Simulation summary

According to r²SCAN, Rh2CuGa (P4/mmm) has a shortest Rh–Cu distance of 2.57 Å and a shortest Rh–Ga distance of 2.57 Å.